Cu2CdSnSe2S2 [C2] by r2SCAN with spin-orbit coupling → CBM spin splitting (r2SCAN) 8 meV, linear spin-splitting coefficient at the conduction band minimum (r2SCAN) 0.80 eV Å, Rashba-like share of the spin pattern at the bottom of the conduction band (r2SCAN meta-GGA) 70 %, proportion of conduction band edge spin polarization along one axis, r2SCAN meta-GGA 65 %, r²SCAN-calculated overall uniaxial share of spin polarisation at the conduction band edge 64 %, r2SCAN VBM valley splitting 0.000 meV
tetragonal cadmium diarsenide (CdAs2) [I4_122, no. 98] by r2SCAN with spin-orbit coupling → CBM spin splitting (r2SCAN) 0.000 meV, linear spin-splitting coefficient at the conduction band minimum (r2SCAN) 0.11 eV Å, Rashba-like share of the spin pattern at the bottom of the conduction band (r2SCAN meta-GGA) 0.00 %, proportion of conduction band edge spin polarization along one axis, r2SCAN meta-GGA 85 %, r²SCAN-calculated overall uniaxial share of spin polarisation at the conduction band edge 85 %, r2SCAN VBM valley splitting 0.000 meV
orthorhombic Bi2GeO5 [Cmc2_1, no. 36] by r2SCAN with spin-orbit coupling → CBM spin splitting (r2SCAN) 0.000 meV, linear spin-splitting coefficient at the conduction band minimum (r2SCAN) 0.13 eV Å, Rashba-like share of the spin pattern at the bottom of the conduction band (r2SCAN meta-GGA) 47 %, proportion of conduction band edge spin polarization along one axis, r2SCAN meta-GGA 100 %, r²SCAN-calculated overall uniaxial share of spin polarisation at the conduction band edge 100 %, r2SCAN VBM valley splitting 0.000 meV